DFT results

[harmonic transition-state theory on RPBE//rev-vdW-DF2] reaction Si2H6* → 2 SiH3* on Ni/Si-terminated NiSi(111) precovered with 1.9 Me-amd per nm², 1.54 nm² cell, Me-amd: N,N'-dimethylacetamidinate (remark: the layer rearranges into a higher form than its reference, and a lower one may exist; the search may have missed a lower arrangement of the layer; the barrier may be far too high, as the top wasn't joined to the reactant; getting through the layer probably has a higher barrier; no saddle, as the path falls straight to the products): log10 of the backward rate constant in s⁻¹ (300 °C, per site at unit coverages) = -13.2
[r²SCAN with half a core hole] amorphous oxide with a metal composition of In:Ga:Zn = 5:1:3, O atom (neighbours Zn at 1.90 Å (which has 4 O), Zn at 1.94 Å (4 O), Zn at 1.95 Å (4 O), In at 2.64 Å (6 O)), quenched sample no. 6, free of defects, convolved with a 1 eV broadening function, energies calibrated on the observed peak of ZnO (remark: such values missed their lab check; a learned potential made the glass): onset of the O K-edge absorption (where the cross-section reaches 0.25 Mb) = 531.80 eV, centroid of the O K-edge absorption (over 528 to 548 eV) = 538.67 eV, peak energy of the O K-edge absorption (1st of 3 peaks) = 533.6 eV, peak energy of the O K-edge absorption (2nd of 3 peaks) = 536.4 eV, peak energy of the O K-edge absorption (3rd of 3 peaks) = 545.3 eV
[HSE06-D3(BJ)//r²SCAN+rVV10] hydroxylated anatase TiO₂(001) surface with a terminal OH density of 4.7 nm⁻², reaction O-H* + O-Ti(OEt)3* → (O)2Ti(OEt)2* + EtOH (later ligand exchange; following O-H* + Ti(OEt)4 → O-Ti(OEt)3* + EtOH; the grafted Ti is bonded to one O and one OH of the surface), cell cross-section 1.28 nm² parallel to the surface (remark: not checked against measurements): reaction energy (to the separated products) = 0.85 eV, reaction energy (to the separated products, at the best site found) = 0.79 eV, reaction energy (to the adsorbed products, before desorption) = 0.28 eV, desorption energy of the gaseous product = 0.58 eV
[r²SCAN ΔSCF on r²SCAN+rVV10 geometries] La₂O₃(0001) (hexagonal, hydroxylated, 10.0 OH/nm²), surface O atom (bonded to 3 La, and to Si of the adsorbate; 0.1 Å below the adsorbate-free surface's top heavy atom) beside reacted SiMe3Cl (split into C3H9Si (on O) and Cl (on La)), surface concentration Γ = 0.83 nm⁻² (remark: its lab check passed, but had no case like this; one of several forms of this termination; the surface is metastable, as it has a lower form; the substrate's O line converged slowly; other products may be lower): initial-state part of the O 1s shift (relative to the substrate's own line) = 0.80 eV